Simulation summary

gas-phase dissociative electron attachment e⁻ + Mg(NH2)(NHtBu) → Mg(NHtBu) + NH2⁻
functional: ωB97M-V//ωB97X-D3(BJ)
remark: not checked against measurements
thermodynamic energy threshold E_thr at 0 K: 3.03 eV

a 4-atom Mn cluster on Ta(110), lowest form found, unreacted with the surface
functional: RPBE
remark: the same calculation in r2SCAN+rVV10 missed its lab check
energy per atom to break the cluster up completely into isolated adatoms on the surface: 0.09 eV
energy required to detach a single atom from the cluster onto the bare surface as an isolated adatom: 0.13 eV
per-atom atomization energy of the supported cluster, to free atoms and the bare surface: 3.10 eV
ΔE of fission into supported clusters of size 2 and 2: 0.26 eV

amorphous indium gallium zinc oxide with an atomic ratio of In:Ga:Zn = 1:4:1, O atom (neighbours Ga at 1.87 Å (which has 4 O), Zn at 2.02 Å (4 O), Ga at 2.15 Å (5 O), Zn at 2.20 Å (4 O)), quenched, defect-free, sample ID 4, 1 eV broadening applied, energy calibrant: measured ZnO peak
functional: r2SCAN with a full core hole
remark: such values missed their lab check; a learned potential made the glass
O K-edge XANES onset energy at σ = 0.25 Mb: 532.20 eV
centroid energy of the O K-edge absorption spectrum between 528 and 548 eV: 538.47 eV
O K-edge XAS peak position (1st of 3 peaks): 534.3 eV
energy position of oxygen K-edge XANES peak 2 of 3: 539.7 eV
O K-edge absorption peak energy (3rd of 3 peaks): 544.6 eV

Pca2₁ Hf0.5Zr0.5O2 with Al on 3.12% and P on 3.12% of the cation sites, at zero stress, single quasirandom Hf15Zr15AlPO64 supercell without domain walls, tensor axes: 1 long axis, 3 along P (P = 0 in fluorite)
functional: DFT (PBEsol)
remark: not checked against measurements
d33,f (clamped film, along c): -3.63 pm/V

interstitial O near the interface of amorphous HfO2 on amorphous InGa3Zn2O8, 3.4 Å into the amorphous HfO2 from interface 2, bonded to 2 Hf + 1 O at charge +2, bonded to 3 Hf at charge -2
functional: HISS
remark: one site in one model; includes a wider rearrangement of the stack; not converged with the cell's size; the same calculation in HSE06 missed its lab check
thermodynamic transition level ε(+2/+1) relative to the valence band maximum of amorphous InGa3Zn2O8: 1.12 eV

Al(CH3)2Cl* → Al(CH3)2* + Cl* on Al/Cu-terminated η2-CuAl(001) (axes b < c < a)
functional: rev-vdW-DF2
remark: this method puts whole depositions too far uphill
reaction energy for separately adsorbed reactants and products: 0.17 eV

a-Si2N2O surface (1.7 NH2 nm⁻², 3.4 OH nm⁻², 3.4 NH nm⁻²), band of the antisymmetric Si-N stretch of NH bonded to two Si (mixed with the Si-N stretch of NH2 bonded to Si; 3 modes per cell), slab model with a cell area of 1.2 nm²
functional: DFT (PBEsol)
remark: not checked against measurements; one small patch, and a learned potential made the glass; rough, from few k-points
absolute IR intensity A per cell (E ∥ surface, both directions summed): 120 km/mol

third transition state in the aqueous cleavage of the Si-O bond of Si(OH)2-O in the ring Si(OH)2O(SiH2O)3 (a cluster model of SiO2) by two HF, 3 further explicit waters, etchant at 1 mol/L, its parts already together, associative path; at this point: Si-O breaks and 4 H transfers
functional: ωB97M-V/SMD//B3LYP-D4
Wiberg index of the scissile Si–O bond to the leaving group: 0.43
partial charge on the central Si from IAO population analysis: 1.91 e
charge of the departing O atom in the intrinsic atomic orbital basis: -0.94 e